Computed values

1. Mg3CdTe4 (P-43m, No. 215): r2SCAN and r2SCAN+rVV10 (remark: signs depend on the cell's orientation) ions' part of the Pockels coefficient (r41) -0.22 pm/V
2. SrAg2SnSeS3 (P1, No. 1): r2SCAN and r2SCAN+rVV10 (remark: signs depend on the cell's orientation) ions' part of the Pockels coefficient (r43) -2.29 pm/V, ions' part of the Pockels coefficient (r32) -1.29 pm/V, ions' part of the Pockels coefficient (r53) -1.73 pm/V, ions' part of the Pockels coefficient (r11) 1.43 pm/V, ions' part of the Pockels coefficient (r62) -1.37 pm/V, ions' part of the Pockels coefficient (r22) 1.41 pm/V